formula	space group	case	method	result
O17 P6 Sr2	P2$_1$, No. 4	-	DFT (r2SCAN)	C11 87.0 GPa; C12 8.9 GPa; C13 17.1 GPa; C22 66.1 GPa; C23 6.2 GPa; C33 65.2 GPa
La10 S27 Y9	C2/m, No. 12	-	DFT (r2SCAN)	mean La Bader volume 21.1 Å3; mean Y Bader volume 14.4 Å3; mean S Bader volume 28.3 Å3
CaCu2In5	Immm	-	DFT (r2SCAN)	rigidity modulus 29.0 GPa; tensile modulus 75.0 GPa; lateral contraction ratio ν 0.29; D$_{calc}$ 6.90 g/cm³; bulk modulus 59.8 GPa; universal anisotropy index A^U 0.21
O12 Rb2 Ti1 W3	C2, No. 5	-	DFT (r2SCAN)	average Rb Bader charge 0.92 e; average Ti Bader charge 2.40 e; average W Bader charge 3.13 e; average O Bader charge -1.14 e
Am1 La2	R$\bar{3}$m, No. 166	-	DFT (r2SCAN)	formation energy per atom 0.0 eV/atom
Au2 Ge2 Y1	I4/mmm, No. 139	-	DFT (r2SCAN)	mean Y Bader volume 16.9 Å3; mean Au Bader volume 22.5 Å3; mean Ge Bader volume 18.5 Å3
HfPd6Al5	Immm	-	DFT (r2SCAN)	ρλ figure of merit along the worst transport axis 19.9 ×10⁻¹⁶ Ω m²
La1 Nb1 Sn1	P4/nmm, No. 129	-	DFT (r2SCAN)	absolute local spin moment on La including SOC 0.24 Bohr magnetons; net spin magnetic moment including spin–orbit interaction 0.63 μB per formula unit
Cl2 Cs2 F4 Os1	Fmmm, No. 69	-	r2SCAN+rVV10	hole effective mass along a 3.1 m₀; c-axis hole effective mass 3.7 m₀
As1 Gd2 O8 V1	I$\bar{4}$m2, No. 119	Mössbauer hyperfine parameters of 155Gd	DFT (r2SCAN)	average Mössbauer isomer shift (IS) referenced to a source in a matrix of SmPd$_3$ 0.59 mm/s
NiRuZnGa	Pmmm	-	DFT (r2SCAN)	electron occupation of the 3d subshell per nickel atom 9.0; nickel 3d band centre (filled states only, Fermi level at zero) -1.48 eV; electron occupation of the 4d subshell per ruthenium atom 7.7; ruthenium 4d band centre (filled states only, Fermi level at zero) -2.19 eV; electron occupation of the 3d subshell per zinc atom 9.9; zinc 3d band centre (filled states only, Fermi level at zero) -7.13 eV
SrPuO5	C2/c	-	DFT (r2SCAN)	electron effective mass for density of states calculations 14 m₀; effective conduction band density of states (300 K) 1.3e+21 cm⁻³; energy offset of the next same-spin conduction band 0.00 eV; spin splitting between the conduction band edges 0.25 eV; hole eff. mass 1.7 m₀; hole DOS mass m$_{dh}$ 1.6 m₀
Ba4IrAg	C2/c	-	DFT (r2SCAN)	mean atomic volume 41 Å3/atom
Al1 Hf1 Ir2	P4/mmm, No. 123	-	DFT (r2SCAN)	incompressibility 236 GPa
2H-LiTaSe$_2$	-	-	DFT (r2SCAN)	average electron effective mass 0.52 m₀
Ca3 Ga2 Zn1	Cmmm, No. 65	-	DFT (r2SCAN)	mean Ca Bader volume 15.0 Å3; mean Zn Bader volume 31.9 Å3; mean Ga Bader volume 34.5 Å3